Compound, Functional, Shortest bond from adsorbate O to surface Ru [Å], Shortest bond from adsorbate C to surface Ru [Å], Longest O-C bond length within the adsorbate [Å], C-C bond length within the adsorbate [Å], C-F bond length within the adsorbate [Å]
Ru(0001) with adsorbed CF2C(O)O, rev-vdW-DF2, 2.08, 2.11, 1.30, 1.51, 1.37